First-principles data

WC-type MoC, under an applied pressure of 2.5 GPa / PBEsol / density of states within about 0.2 eV of the Fermi level 0.206 states/eV per atom / mean Fermi velocity 5.775 10⁵ m/s / shear modulus (Hill average) 261.4 GPa / Young's modulus (Hill average) 639.0 GPa / elastic constant C11 667.6 GPa / elastic constant C12 234.0 GPa
Heusler ScPd2Sn [Fm-3m] / PBEsol / density of states within about 0.2 eV of the Fermi level 0.483 states/eV per atom / mean Fermi velocity 4.929 10⁵ m/s / shear modulus (Hill average) 35.59 GPa / Young's modulus (Hill average) 98.55 GPa / elastic constant C11 159.5 GPa / elastic constant C12 133.7 GPa
B2 RhAl / rev-vdW-DF2 / density of states within about 0.2 eV of the Fermi level 0.283 states/eV per atom / mean Fermi velocity 5.559 10⁵ m/s / Drude plasma energy (mean over directions) 4.901 eV / resistivity times mean free path, ρλ (mean over directions) 16.95 10⁻¹⁶ Ω m²
B2 PdCu, -1.5% equibiaxial strain in (110) / r2SCAN (remark: doubtful) / density of states within about 0.2 eV of the Fermi level 0.566 states/eV per atom
HfTaCN [#156] / WC / density of states within about 0.2 eV of the Fermi level 0.194 states/eV per atom / mean Fermi velocity 5.077 10⁵ m/s
Ti2NbCN2 [#156] / r2SCAN / density of states within about 0.2 eV of the Fermi level 0.361 states/eV per atom / shear modulus (Hill average) 194.0 GPa / Young's modulus (Hill average) 477.0 GPa / elastic constant C11 544.3 GPa / elastic constant C12 156.4 GPa / elastic constant C13 181.2 GPa
TiAl [#141] / PBE / density of states within about 0.2 eV of the Fermi level 0.561 states/eV per atom / mean Fermi velocity 3.044 10⁵ m/s
face-centered cubic K / RPBE / density of states within about 0.2 eV of the Fermi level 0.659 states/eV per atom / mean Fermi velocity 9.081 10⁵ m/s / Drude plasma energy (mean over directions) 4.675 eV / resistivity times mean free path, ρλ (mean over directions) 20.97 10⁻¹⁶ Ω m² / energy relative to the bcc structure 21.56 meV/atom [experiment: K (Im-3m): plasma energy 3.9 eV]
hcp Tc [#194] / PBEsol / density of states within about 0.2 eV of the Fermi level 1.023 states/eV per atom / mean Fermi velocity 5.314 10⁵ m/s / Drude plasma energy (mean over directions) 8.303 eV / Drude plasma energy (in the basal plane) 7.720 eV / Drude plasma energy (along c) 9.360 eV / resistivity times mean free path, ρλ (mean over directions) 4.803 10⁻¹⁶ Ω m²
NiI [Fm-3m] / r2SCAN / density of states within about 0.2 eV of the Fermi level 0.783 states/eV per atom / mean Fermi velocity 5.682 10⁵ m/s / Drude plasma energy (mean over directions) 5.817 eV / resistivity times mean free path, ρλ (mean over directions) 8.474 10⁻¹⁶ Ω m²
α-Ta2C [#164] / rev-vdW-DF2 / density of states within about 0.2 eV of the Fermi level 0.242 states/eV per atom / mean Fermi velocity 4.222 10⁵ m/s
cubic NbC, under an applied pressure of 4 GPa / PBEsol / density of states within about 0.2 eV of the Fermi level 0.355 states/eV per atom / mean Fermi velocity 8.285 10⁵ m/s / shear modulus (Hill average) 229.5 GPa / Young's modulus (Hill average) 561.5 GPa / elastic constant C11 760.1 GPa / elastic constant C12 127.8 GPa [experiment: NbC (Fm-3m) at ambient pressure: Young's modulus 580 GPa; NbC (cubic, Fm-3m) at ambient pressure: shear modulus 200 GPa (293 K); NbC (rock salt, Fm-3m) at ambient pressure: C11 620 GPa (single crystal), C12 200 GPa (single crystal)]
Ag2BC2 [I4/mmm] / PBEsol / density of states within about 0.2 eV of the Fermi level 0.345 states/eV per atom / elastic constant C11 186.7 GPa / elastic constant C12 152.8 GPa / elastic constant C13 42.04 GPa / elastic constant C33 87.65 GPa / elastic constant C44 -2.95 GPa
NiTe [P63/mmc], on the lattice of PdTe / r²SCAN+rVV10 / density of states within about 0.2 eV of the Fermi level 0.716 states/eV per atom / mean Fermi velocity 4.315 10⁵ m/s / largest spin moment on one atom 0.001 μB
WSi [#221] / PBE / density of states within about 0.2 eV of the Fermi level 1.090 states/eV per atom / mean Fermi velocity 4.480 10⁵ m/s
NaAlSi [#129] / PW91 / density of states within about 0.2 eV of the Fermi level 0.130 states/eV per atom